Simulation summary

crystal & symmetry & system & functional & result \\
\hline
Co3Pt2Ni & P3m1 & - & SevenNet-l3i5 (machine-learned potential) & G$_{VRH}$ 67.18 GPa; Young's modulus (Voigt–Reuss–Hill average) 183.9 GPa; single-crystal elastic constant C11 316.9 GPa; single-crystal elastic constant C12 204.1 GPa; single-crystal elastic constant C13 170.2 GPa; single-crystal elastic constant C33 377.2 GPa \\
F & #64 & at 6 GPa & r²SCAN+D3(BJ) & atomic volume 10 Å3/atom \\